Simulation summary

rev-vdW-DF2 run on CH2C(O)CHO on the (111) surface of copper (remark: this method missed its lab check) finished: energy of formation from CH4(g), H2O(g) and H2(g) = 4.62 eV
optB88-vdW//rev-vdW-DF2 run on CHNH2 adsorbed on the Si-terminated CoSi2(111) surface (remark: the same calculation in rev-vdW-DF2 missed its lab check) finished: energy of formation from CH4(g), NH3(g) and H2(g) = 1.25 eV
optB88-vdW//rev-vdW-DF2 run on Pt(MeCp)(CH3) adsorbed on Pt(111) (remark: the same calculation in rev-vdW-DF2 missed its lab check) finished: formation energy E_f with respect to solid platinum and gaseous CH4 and H2 = 5.63 eV
r²SCAN+rVV10//rev-vdW-DF2 run on CH2CNCH adsorbed on the Al-terminated RuAl(100) surface (remark: the same calculation in rev-vdW-DF2 missed its lab check) finished: energy of formation from CH4(g), NH3(g) and H2(g) = 5.03 eV
HSE06 run on single F-for-O substitution in an amorphous oxide with cation composition In:Ga:Zn = 1:1:2, O site originally coordinated by two Zn (1.94, 2.00 Å), In (2.12 Å) and Ga (2.14 Å), E_F at the CBM, referenced to ½F2 and ½O2 (remark: a learned potential made the glass; not checked against measurements; one site in one model) finished: ΔE_f (charge -1) = 0.61 eV
optB88-vdW//rev-vdW-DF2 run on tmm adsorbed on Mo(111), tmm: trimethylenemethane (remark: the same calculation in rev-vdW-DF2 missed its lab check) finished: E_form using CH4 gas and H2 gas as references = 2.21 eV
r²SCAN+rVV10//rev-vdW-DF2 run on Si(CH3)2 adsorbed on Ru(0001) (remark: the same calculation in rev-vdW-DF2 missed its lab check) finished: energy of formation from CH4(g), SiH4(g) and H2(g) = -1.20 eV
HISS run on O interstitial in low-density amorphous InGaZnO4 (4.75 g/cm³), at a site where it rests at charge 0 as a peroxide ion, with O bonded to Ga at 1.89 Å, In at 2.15 Å, and O bonded to Zn at 2.05 Å, In at 2.22 Å, Fermi level at the conduction band minimum, against ½O2 (remark: a learned potential made the glass; not checked against measurements, and a related check on crystals missed; one site in one model; includes a lasting rearrangement of the glass) finished: ΔE_f (charge 0) = 0.96 eV, ΔE_f (charge -2) = -2.18 eV
optB88-vdW//rev-vdW-DF2 run on CH2CHCH on Ni-terminated δ-Ni2Si(100), axes b < a < c (remark: the same calculation in rev-vdW-DF2 missed its lab check) finished: E_form using CH4 gas and H2 gas as references = 2.86 eV
r²SCAN+rVV10//rev-vdW-DF2 run on Ni(CH3N(CH3)CHCH(CH3)O)(dmap) adsorbed on Si-terminated NiSi2(111), dmap: 1-dimethylamino-2-propoxide (remark: the same calculation in rev-vdW-DF2 missed its lab check) finished: energy of formation from Ni(s), CH4(g), H2O(g), NH3(g) and H2(g) = 7.70 eV
HSE06 run on silicon vacancy close to the Si(001)/HfO2 interface, 0.3 Å into the Si from interface 1, the upper (001) face of Si against HfO2, at a site bonded to 2 O + 2 Si, Fermi level at the VBM of Si, against Si (remark: one site in one model; includes a wider rearrangement of the stack; not converged with the cell's size; not checked against measurements) finished: ΔE_f, charge state -1 = 4.19 eV, ΔE_f, charge state -2 = 5.00 eV
RPBE//rev-vdW-DF2 run on C2H5 on Al/Ni-terminated NiAl(110) (remark: the same calculation in rev-vdW-DF2 missed its lab check) finished: E_form using CH4 gas and H2 gas as references = 2.09 eV
optB88-vdW//rev-vdW-DF2 run on Si2 on the (211) surface of rhodium (remark: the same calculation in rev-vdW-DF2 missed its lab check; an adsorbate's atoms are at most weakly bonded to each other) finished: E_form using SiH4 gas and H2 gas as references = -4.29 eV
RPBE//rev-vdW-DF2 run on CHCHCHC adsorbed on the (131) surface of C54-phase TiSi2 with mixed Si/Ti termination (lattice parameters a < b < c) (remark: the same calculation in rev-vdW-DF2 missed its lab check) finished: E_form using CH4 gas and H2 gas as references = 4.95 eV
optB88-vdW//rev-vdW-DF2 run on Al(CH3)Cp adsorbed on Al/Sc-terminated Al3Sc(111) (remark: the same calculation in rev-vdW-DF2 missed its lab check) finished: formation energy E_f with respect to solid aluminum and gaseous CH4 and H2 = 5.15 eV
optB88-vdW//rev-vdW-DF2 run on cyclo[C(CHCH2)CHCHCHCH] surface species on iridium (211) (remark: the same calculation in rev-vdW-DF2 missed its lab check) finished: E_form using CH4 gas and H2 gas as references = 4.67 eV